DFT results

Ir2NiCu2Al5 in Amm2, Cd substituting for Al (next to 6 Al, 6 Cu and 2 Ni), 1 in 20 | DFT (PBEsol) | density of states within about 0.4 eV of the Fermi energy: 0.278 states/eV per atom
Fe6Co2N in #139 | DFT (PBEsol) | K0: 199 GPa
Heusler TiCo2Al, (110) slab, 8.1 Å slab | DFT (PBEsol) | workfunction: 4.52 eV
Si7C in #121, point defect B_C, site fraction 1/8 | BEEF-vdW (remark: doubtful: it includes the strain energy of another functional's geometry) | substitutional energy: 0.21 eV
Fr2TlAlF6 in #225 | r2SCAN meta-GGA | average volume per atom: 19.1 Å3/atom
Au3TaSe3S in R3m | PET-OMat-S (machine-learned potential) | transverse elastic wave velocity in the polycrystal: 1.353 km/s | Debye temperature derived from elastic moduli: 146.0 K
GeSiC3 in Imm2, B substituting for C (next to 3 C), 1 in 30 | HSEsol | density of states within about 0.4 eV of the Fermi energy: 0.066 states/eV per atom
Ta2Si in #140, point defect Pt_Ta, site fraction 1/16 | HSE06 hybrid DFT | substitutional energy: 0.44 eV
Ba4Sc2TaSnO12 in #139 | r2SCAN+D3(BJ)-ATM | density of states within about 0.4 eV of the Fermi energy: 0.518 states/eV per atom | mixing enthalpy with respect to P4/mmm Ba2ScSnO6 and P4/mmm Ba2ScTaO6: -18.20 meV per atom
Na2MnGeO4 in Pc, Cu substituting for Mn, 1 in 4 | r2SCAN+rVV10 (remark: doubtful: it includes the strain energy of another functional's geometry) | substitutional energy: 3.13 eV
Sc4RuAg3 in P4/mmm, (110) surface, 11.5 Å film | SOGGA (remark: doubtful: it includes the strain energy of another functional's geometry) | specific surface energy: 1.49 J/m^2
BaRa2Al3Si3H3 in #146 | SCAN0 (remark: doubtful: it includes the strain energy of another functional's geometry) | mixing enthalpy with respect to P3m1 RaAlSiH and P3m1 BaAlSiH: 1.829 meV per atom